Task: estimate the DFT-r2SCAN result for F trapped at a vacancy of Al in RuAl (Pm-3m) (F next to 2 Al and 2 Ru, one Ru atom moved from its own site to a site of Al).
Answer: d$_{min}$(F-Al) 1.94 Å, d$_{min}$(F-Ru) 2.47 Å and off-center displacement of F from the vacancy at the nearest ideal Ru site 0.97 Å

Task: estimate the DFT-r2SCAN result for F trapped at a vacancy of Al in Al3Sc (Pm-3m) (F next to 1 Al and 2 Sc).
Answer: d$_{min}$(F-Al) 1.82 Å, d$_{min}$(F-Sc) 2.32 Å and off-center displacement of F from the vacancy at the nearest ideal Al site 1.28 Å

Q: What does DFT-r2SCAN give for interstitial F at the Σ5 (310)[001] symmetric tilt grain boundary in CsCl-type NiAl (1.29 solute atoms per nm²)?
A: The closest F-Al approach is 1.86 Å and the grain boundary expansion relative to the clean boundary, measured along the boundary normal is 0.09 Å.